Calculated properties

[r2SCAN+rVV10] Ge(111), with one Cl on each top Ge atom, after adsorbing 21.7 O per nm², 1.25 nm² cell (remark: a rebuilt layer, which a real surface needn't reach; from a provisional projection): back-bond strength as mean ICOHP before modification, Ge–Ge bonds that stay intact at surface Ge bonding to 3 added O = -5.25 eV, average back-bond ICOHP to Ge after surface modification (unbroken bonds, surface Ge with 3 added O) = -5.50 eV